CdMgHg8Se8Te2 (C2) by DFT-PBEsol -> E_mix (ref. Hg4CdSe4Te and Hg4MgSe4Te, both Imm2) 0.283 meV/atom